Within MACE-MPA-0 (machine-learned potential), a (11-20)-oriented surface of UPt2Sn (No. 194) (4.1 Å film) is found to have a surface energy of 1.01 J/m2.